N on O's site next to a vacancy of O in rutile SnO2 in P42/mnm (in its lowest form at each charge) was studied in r2SCAN (remark: not checked against measurements), where its relaxation volume (charge +1, Fermi level at the valence band top) equals 3.0 Å³, its relaxation volume (charge +1, Fermi level at the conduction band bottom) equals 11.6 Å³, its slope of the formation energy with tensile biaxial strain in the (001) plane (charge +1, Fermi level at the valence band top) equals -17 meV/% and its slope of the formation energy with tensile strain under uniaxial stress along [100] (charge +1, Fermi level at the valence band top) equals -3 meV/%. Within PBEsol on HSE06 geometries, interstitial N in InGaZnO4 in P2/m (Ga and Zn ordered in rows, charge +2, spin 1/2, about Cs symmetry, nucleus: In with 6 O at 2.11 to 2.23 Å, 4.46 Å from the atom with the most spin, mean of 2 alike) (remark: the isotropic part lacks core polarization) is found to have an isotropic ¹¹⁵In hyperfine coupling a of 8.63 MHz and an axial ¹¹⁵In hyperfine coupling b (A∥ = a + 2b) of 0.65 MHz. the aqueous cleavage of the Si-Si bond of SiH2(OH)-Si(OH)3 (a cluster model of silicon) by HF2⁻ (3 further explicit waters, etchant at 1 mol/L, an alternative to the lowest path found, associative path) was studied in r2SCAN-D4/SMD//B3LYP-D4 (remark: this method missed its lab check), where its Gibbs energy barrier at 25 °C (largest rise from the reactants or any minimum reached first) equals 90.0 kJ/mol. Substitutional Be on the Ta site at the maximum of the generalized stacking fault energy (GSFE) curve for 1/2[1-11] slip on the (110) plane in cubic Ta in Im-3m was studied in PBEsol on r2SCAN geometries (remark: not checked against measurements), where its segregation energy (on the site nearest the fault plane, negative if bound) equals -0.223 eV.